In4AuSb5 in I-4, with the lattice vectors of In4GaSb5 / r2SCAN / electronic DOS in a window of about ±0.2 eV centered on the Fermi energy 0.467 states/eV per atom
Ba2SrLa3Ca6 in I4mm, +3% isotropic strain within the (110) plane / optB88-vdW (remark: doubtful: it relaxed to a cell whose proportions differ from the given one's by over 8%) / electronic DOS in a window of about ±0.4 eV centered on the Fermi energy 1.442 states/eV per atom / strain energy 6.427 meV per atom / mean in-plane stress (negative in compression) 0.819 GPa
Sc7In in Fm-3m / SOGGA / electronic DOS in a window of about ±0.2 eV centered on the Fermi energy 1.402 states/eV per atom
In2Si2O7 in Fd-3m / PBEsol / ΔE_f -2.26 eV atom⁻¹